First-principles data

| Crystal | Symmetry | Functional | Remark | Result |
|---|---|---|---|---|
| TlNbOI4 | C2, no. 5 | optB86b-vdW | - | ΔHf -0.98 eV/atom |
| CdSiN2 (110) surface | I-42d, no. 122 | r²SCAN+rVV10 | - | surface energy σ 2.23 J m⁻² |
| TbNi2Al | P6_3/mmc, no. 194 | r2SCAN | 4f moments left out | net magnetic moment μ 0.00 μB/atom |
| Zn4O(AsO4)2 | P2_1/c, no. 14 | r2SCAN | - | self-trapped hole level depth 1.95 eV; EST(h⁺) 0.846 eV |